Computed values

Compound	Symmetry	Method	Result
CaPd5Ge2	Immm	r2SCAN meta-GGA	avg. Bader charge (Ca) 1.45 e; avg. Bader charge (Pd) -0.39 e; avg. Bader charge (Ge) 0.26 e
Sc5MgRu6	Immm	r2SCAN meta-GGA	avg. Bader charge (Sc) 1.47 e; avg. Bader charge (Mg) 1.57 e; avg. Bader charge (Ru) -1.49 e